Formula, Symmetry, System, Theory, Electron affinity [eV]
hexagonal-diamond Ge, P63/mmc, "(10-10) surface, 10.4 Å film, hydrogen-capped", WC, 3.40
orthorhombic SnSi5, Imm2, "(010) face, film thickness: 11.9 Å, termination: H", LAK, 3.39